{"formula": "Te3Y8", "sg": "R-3m", "xc": "PBEsol", "formation energy [eV per atom]": -0.62}
{"formula": "B2ClBr5", "sg": "Pm", "xc": "PET-MAD-S 1.6+D3(BJ) (machine-learned potential)", "formation energy [eV per atom]": -0.85}